| compound | symmetry | system | theory | remark | result |
|---|---|---|---|---|---|
| monoclinic ZrO2 | P21/c | substitutional aluminum impurity at the zirconium site (Al_{Zr}), in the q = -1 charge state | HSE06 | - | d(Al–O) for the 7th nearest O atom 2.81 Å; spring constant along the line from aluminum to the 7th closest oxygen atom -1.7 eV/Å² |
| GaInZnO4 | R3m | substitutional aluminum impurity at the zinc site (Al_{Zn}), modeled as ordered, charge state q = +1 | HSE06 | its small supercell probably lowers the symmetry | separation between the aluminum atom and each of its 3 nearest oxygen atoms 1.81 Å; Al–O stretching force constant for the 3 nearest O neighbors 10.0 eV/Å²; d(Al–O) for the 4th nearest O atom 1.82 Å; spring constant along the line from aluminum to the 4th closest oxygen atom 8.4 eV/Å²; d(Al–O) for the 5th nearest O atom 2.50 Å; spring constant along the line from aluminum to the 5th closest oxygen atom -2.7 eV/Å² |